1. a 6-layer stack of WS2 in AbA BcB CaC AbA CaC AbA stacking, sites lettered from the bottom, anions in capitals: DFT (LDA) (remark: not checked against measurements) mean electrostatic potential at the atomic positions in layer 2 referenced to that in layer 1 (bottom layer counted first) -67.1 mV, mean electrostatic potential at the atomic positions in layer 3 referenced to that in layer 2 (bottom layer counted first) -79.0 mV, mean electrostatic potential at the atomic positions in layer 4 referenced to that in layer 3 (bottom layer counted first) -77.5 mV, mean electrostatic potential at the atomic positions in layer 5 referenced to that in layer 4 (bottom layer counted first) 77.0 mV, mean electrostatic potential at the atomic positions in layer 6 referenced to that in layer 5 (bottom layer counted first) -90.7 mV
2. a 5-layer stack of H-MoTe2 in AbA CaC BcB CaC AbA stacking, sites lettered from the bottom, anions in capitals: r²SCAN+rVV10 (remark: not checked against measurements) mean electrostatic potential at the atomic positions in layer 2 referenced to that in layer 1 (bottom layer counted first) 57.3 mV, interlayer charge transfer (electrons moving from layer 1 up to layer 2) -1.64 ×10¹² cm⁻², mean electrostatic potential at the atomic positions in layer 3 referenced to that in layer 2 (bottom layer counted first) 51.3 mV, interlayer charge transfer (electrons moving from layer 2 up to layer 3) -1.60 ×10¹² cm⁻², mean electrostatic potential at the atomic positions in layer 4 referenced to that in layer 3 (bottom layer counted first) -51.3 mV, interlayer charge transfer (electrons moving from layer 3 up to layer 4) 1.60 ×10¹² cm⁻²